Calculated properties

At the HISS level, Sn on In's site near the interface of amorphous Al2O3 on amorphous In3GaZn2O8 (6.6 Å into the amorphous In3GaZn2O8 from interface 1, at a site bonded to 6 O) (remark: one site in one model; shallow levels aren't counted) shows a Fermi-level-independent charge state in the band gap of amorphous In3GaZn2O8 of 1 e.

At the TASK level, Sn substituting for In near the a-HfO2/a-In3GaZn2O8 interface (z = 6.3 Å into a-In3GaZn2O8 (z = 0 at interface 2), bonding neighbors: 5 O) (remark: one site in one model; shallow levels aren't counted) shows a Fermi-level-independent charge state in the band gap of amorphous In3GaZn2O8 of 1 e.